Simulation summary

At the LAK level, Sn2Sb2Te2Se3 (Cm, No. 8) (remark: doubtful: it includes the strain energy of another functional's geometry) shows an energy of mixing from Sn2Sb2Se5 and Sn2Sb2Te5 in the Cm structure of 19.65 meV/atom.